At the r²SCAN + SOC level, Si2HI (space group P21) shows a valence-band spin splitting of 5 meV, a coefficient α of the SOC-induced valence-band spin splitting of 0.14 eV Å and a spin splitting of the conduction band of 0.00 meV.
According to r²SCAN + SOC, Na2CeMgSe4 (space group P2/m, no. 10) has a valence-band spin splitting of 0.00 meV, a coefficient α of the SOC-induced valence-band spin splitting of 0.00 eV Å, a spin splitting of the conduction band of 0.00 meV and a linear spin-splitting coefficient of the conduction band of 0.00 eV Å.
According to r²SCAN + SOC, Rb2MgBe2Se4 (space group C2/m) has a valence-band spin splitting of 0.00 meV, a coefficient α of the SOC-induced valence-band spin splitting of 0.00 eV Å, a spin splitting of the conduction band of 0.00 meV and a linear spin-splitting coefficient of the conduction band of 0.00 eV Å.
According to r²SCAN + SOC, cryolite-type Na3YCl6 has a valence-band spin splitting of 0.00 meV, a coefficient α of the SOC-induced valence-band spin splitting of 0.00 eV Å, a spin splitting of the conduction band of 0.00 meV and a linear spin-splitting coefficient of the conduction band of 0.00 eV Å.
According to r²SCAN + SOC, C8H6N4O2 (space group P21/c, no. 14) has a valence-band spin splitting of 0.00 meV, a coefficient α of the SOC-induced valence-band spin splitting of 0.00 eV Å, a spin splitting of the conduction band of 0.00 meV and a linear spin-splitting coefficient of the conduction band of 0.00 eV Å.
At the r²SCAN + SOC level, ZrSnTe3 (space group Pnma, no. 62) shows a valence-band spin splitting of 0.00 meV, a coefficient α of the SOC-induced valence-band spin splitting of 0.00 eV Å, a spin splitting of the conduction band of 0.00 meV and a linear spin-splitting coefficient of the conduction band of 0.00 eV Å.
At the r²SCAN + SOC level, C2H3CdCl2N3S (space group P21/c) shows a valence-band spin splitting of 0.00 meV, a coefficient α of the SOC-induced valence-band spin splitting of 0.00 eV Å, a spin splitting of the conduction band of 0.00 meV and a linear spin-splitting coefficient of the conduction band of 0.00 eV Å.
According to r²SCAN + SOC, C18H22Cl4N10O3Re2 (space group C2/m, no. 12) has a valence-band spin splitting of 0.00 meV, a coefficient α of the SOC-induced valence-band spin splitting of 0.00 eV Å, a spin splitting of the conduction band of 0.00 meV and a linear spin-splitting coefficient of the conduction band of 0.00 eV Å.